Computed values

W (110), bare, reaction [S]* + ZrCl4 → Cl* + [S]ZrCl3* at a full inhibitor layer of butanethiol (bound by BuSH → C4H9* + S* + ½ H2; 2.7 per nm²), 1.48 nm² supercell, gas pressure 10 Pa | transition-state theory on r2SCAN+rVV10 (remark: not checked against measurements; no saddle was found; the product can fall back, so it assumes a further step that takes 1 s; the products lie above the transition state; with estimated vibrations) | log10 of the net rate per site in s⁻¹, ignoring competing reactions (150 °C): -6.0 | log10 of the net rate per site in s⁻¹, ignoring competing reactions (250 °C): -7.5 | log10 of the net rate per site in s⁻¹, ignoring competing reactions (350 °C): -8.5
amorphous HfO2 with 6.7 OH per nm², reaction HfCp2Cl2 → Hf(C5H5)2Cl* + Cl* (HfCp2Cl2 = dichlorobis(cyclopentadienyl)hafnium), 1.19 nm² cell, gas at 10 Pa | transition-state theory on ωB97M-V//r2SCAN+rVV10 (remark: r2SCAN+rVV10 missed its lab check on sticking probabilities; a lower path may exist; one patch of a glass that a learned potential made; the product can fall back, so it assumes a further step that takes 1 s) | log10 of the net rate per site in s⁻¹, ignoring competing reactions (150 °C): -0.5 | log10 of the net rate per site in s⁻¹, ignoring competing reactions (250 °C): -0.9 | log10 of the net rate per site in s⁻¹, ignoring competing reactions (350 °C): -2.9 | log10 of the net rate per site in s⁻¹, ignoring competing reactions (450 °C): -4.5
a-Si3N4 surface bearing 4.3 NH2 groups and 4.3 NH groups per nm², reaction NMe3 → C3H9N* (in which the surface's N-Si bond parts; NMe3 = trimethylamine), 1.16 nm² supercell, gas pressure 10 Pa | transition-state theory on optB88-vdW//r2SCAN+rVV10 (remark: r2SCAN+rVV10 missed its lab check on sticking probabilities; its edge-sharing tetrahedra may be unusually reactive; one patch of a glass that a learned potential made; other bonds change too; the product can fall back, so it assumes a further step that takes 1 s; the slab has a lower form) | log10 of the net rate per site in s⁻¹, ignoring competing reactions (150 °C): -9.0 | log10 of the net rate per site in s⁻¹, ignoring competing reactions (250 °C): -9.4 | log10 of the net rate per site in s⁻¹, ignoring competing reactions (350 °C): -10.1 | log10 of the net rate per site in s⁻¹, ignoring competing reactions (450 °C): -10.6
bare TiN(100) surface, reaction RuCp2 → C10H9Ru* + H* (by C-H scission, on the surface's metal atoms; RuCp2 = bis(cyclopentadienyl)ruthenium) at a full inhibitor layer of acetic acid (bound by AcOH → C2H3O2* + ½ H2; 5.6 per nm²), 1.78 nm² supercell, gas pressure 10 Pa | transition-state theory on r2SCAN+rVV10 (remark: not checked against measurements; from a constrained structure, not a true saddle; the final products' energy is unknown; with estimated vibrations) | log10 of the net rate per site in s⁻¹, ignoring competing reactions (150 °C): -50.9 | log10 of the net rate per site in s⁻¹, ignoring competing reactions (250 °C): -41.1 | log10 of the net rate per site in s⁻¹, ignoring competing reactions (350 °C): -34.4
Cu (111), bare, reaction Ru(dmbd)(CO)3 → Ru(dmbd)(CO)2* + CO* (Ru(dmbd)(CO)3 = tricarbonyl(2,3-dimethylbutadiene)ruthenium) at a full inhibitor layer of butanethiol (bound by BuSH → C4H9S* + ½ H2; 6.1 per nm²), 1.48 nm² supercell, gas pressure 10 Pa | transition-state theory on rev-vdW-DF2//r2SCAN+rVV10 (remark: not checked against measurements; a surface atom is drawn up, over an unknown barrier; from a constrained structure, not a true saddle; the final products' energy is unknown; with estimated vibrations) | log10 of the net rate per site in s⁻¹, ignoring competing reactions (150 °C): -56.5 | log10 of the net rate per site in s⁻¹, ignoring competing reactions (250 °C): -46.4 | log10 of the net rate per site in s⁻¹, ignoring competing reactions (350 °C): -39.5
a-SiO2 slab with 4.1 surface OH per nm², reaction O-H* + Si2Cl6 → O-Si(SiCl3)Cl2* + HCl at a full inhibitor layer of (dimethylamino)trimethylsilane (bound by SiMe3(NMe2) + H* → SiC3H9* + C2H7N; 2.8 per nm²), 1.45 nm² supercell, gas pressure 10 Pa | transition-state theory on ωB97M-V//r2SCAN+rVV10 (remark: not checked against measurements; one patch of a glass that a learned potential made; the slab has a lower form; with estimated vibrations) | log10 of the net rate per site in s⁻¹, ignoring competing reactions (250 °C): -19.2 | log10 of the net rate per site in s⁻¹, ignoring competing reactions (400 °C): -15.3 | log10 of the net rate per site in s⁻¹, ignoring competing reactions (550 °C): -12.7
bare Mo(110), reaction aniline → NHPh* + H* (by N-H scission), 1.12 nm² cell, gas at 10 Pa | transition-state theory on rev-vdW-DF2//r2SCAN+rVV10 (remark: this method missed its lab check on sticking probabilities; assumes that the H is carried off) | log10 of the net rate per site in s⁻¹, ignoring competing reactions (150 °C): 4.2 | log10 of the net rate per site in s⁻¹, ignoring competing reactions (250 °C): 4.4 | log10 of the net rate per site in s⁻¹, ignoring competing reactions (350 °C): 4.3 | log10 of the net rate per site in s⁻¹, ignoring competing reactions (450 °C): 4.3
amorphous Al2O3 with 7.2 OH per nm², reaction Mo(CO)6 → Mo(CO)5* + CO at a full inhibitor layer of HCOOH (bound by HCOOH + OH* → CHO2* + H2O; 4.5 per nm²), 1.11 nm² cell, gas at 10 Pa | transition-state theory on r2SCAN+rVV10 (remark: not checked against measurements; from a constrained structure, not a true saddle; one patch of a glass that a learned potential made; the slab has a lower form; with estimated vibrations) | log10 of the net rate per site in s⁻¹, ignoring competing reactions (150 °C): -22.0 | log10 of the net rate per site in s⁻¹, ignoring competing reactions (250 °C): -17.8 | log10 of the net rate per site in s⁻¹, ignoring competing reactions (350 °C): -14.9